Simulation summary

## intermetallic CsMgBi in P6<sub>3</sub>/mmc, #194
HSE06 results
computed E<sub>g</sub>: 0.70 eV

## calcium osmium oxide (Ca<sub>15</sub>OsO<sub>16</sub>) in Cmmm, #65
HSE06 results
computed E<sub>g</sub>: 3.12 eV

## LiNi3Sn2 in Pnnm
r2SCAN results
computed E<sub>g</sub>: 0.00 eV

## Al4SbSiTe3 in No. 12
HSE06 results
computed E<sub>g</sub>: 1.30 eV

## cubic CsSrBr<sub>3</sub>
HSE06 results
computed E<sub>g</sub>: 5.44 eV

## CsScTe2 in I4/mcm
r²SCAN+rVV10 results
computed E<sub>g</sub>: 1.83 eV

## Sr<sub>16</sub>CuHf<sub>15</sub>O<sub>45</sub>F<sub>3</sub> in P1, #1
HSE06 results
computed E<sub>g</sub>: 3.40 eV

## LiNO3 in R-3, #148
HSE06 results
computed E<sub>g</sub>: 4.60 eV